First-principles data

Calculations on a single oxygen vacancy near the interface between (100)-oriented orthorhombic HfO2 and the amorphous SiO2 beneath it (3.0 Å into orthorhombic HfO2 from interface 2, site bonded to 4 Hf) with HSE06 (remark: one site in one model; a metastable level; this method missed its lab check) yield a Franck–Condon level for the +1 → 0 charge change, measured up from the VBM of orthorhombic HfO2 of 5.11 eV, a lattice relaxation energy following the vertical +1 → 0 transition of 1.10 eV, a Franck–Condon level for the 0 → +1 charge change, measured up from the VBM of orthorhombic HfO2 of 2.83 eV, a lattice relaxation energy following the vertical 0 → +1 transition of 1.18 eV and a mass-weighted displacement ΔQ between charge states +1 and 0 of 4.0 amu^½ Å.